Computed values

At the PBEsol (partly with r²SCAN force constants) + T-matrix and Boltzmann transport level, F at an interstitial site (F(i)) in 3C-SiC (F-43m, No. 216) (defect charge +1, carrier-phonon scattering not included) (remark: the same calculation in r2SCAN missed its lab check on dopants that give free carriers; the defect's scattering is probably a little low; may not be converged in the phonon mesh; from a small supercell, whose images affect the defect strongly; rough, as an atom is too loosely held to be harmonic) shows a critical defect density nc for a 10% loss of lattice thermal conductivity (LTC) at 300 K of 9.1e+18 cm⁻³ and a critical defect density nc for a 50% loss of lattice thermal conductivity (LTC) at 300 K of 1.6e+20 cm⁻³.